DFT results

Formula & Space group & Case & Method & Result \\
\hline
MgIn2O4 & P4122 & - & r²SCAN & volumetric mass density 6.04 g/cm^3; energy above the convex hull of competing phases 27 meV per atom; cohesive energy E$_c$ 4.69 eV atom⁻¹ \\
Ru$_3$Si & P4/mmm, #123 & dilute Fe impurity & PBEsol & solution energy of Fe 0.28 eV; ΔH$_{sol}$(Fe) at saturation 0.41 eV; lattice volume change per dissolved iron atom -1.0 Å3 \\
Al$_6$Cd$_4$O$_{12}$Te & I$\bar{4}$3m, #217 & - & HSE06 & calculated minimum vertical gap between the valence and conduction bands 3.89 eV; bandgap calculated with spin–orbit coupling (SOC) 3.72 eV \\
GaTi$_6$Ge & P$\bar{6}$m2, #187 & - & r²SCAN & E$_{form}$ -0.40 eV atom⁻¹ \\
Al$_8$Ag & I4/mmm, #139 & - & r²SCAN & volume 16.1 Å³/atom \\
Ca$_2$BaO$_3$ & P$\bar{3}$m1, #164 & - & r²SCAN & depth of the in-gap state of the self-trapped hole 1.32 eV; stabilisation energy of the self-trapped hole relative to the delocalised hole 0.414 eV \\
Ga$_3$Cu$_3$Te$_4$Se$_2$ & C2, #5 & - & r²SCAN+rVV10 & K$_0$ 62 GPa \\
cubic perovskite strontium titanate & - & interstitial chlorine atom & the study of a defect (r²SCAN, against HSE06's band edges) & defect formation energy E$_f$ (E$_F$ at midgap, most favorable chemical potentials) 5.74 eV; interstitial formation energy at mid-gap (elemental reference) 4.54 eV \\
Ca3NdMn4O12 & Pm & - & r²SCAN & volume 10.7 Å³/atom \\
Zr$_3$Y$_2$Ge$_4$ & P2$_1$/c, #14 & - & r²SCAN+rVV10 & net magnetic moment μ 0.00 μ_B/atom \\
Ga$_{24}$Zn$_{23}$MgO$_{24}$N$_{24}$ & Cm, #8 & - & r²SCAN & volume 11.7 Å³/atom \\
Fe2AlB2 & Cmmm & (111) surface & r²SCAN & work function φ 4.87 eV \\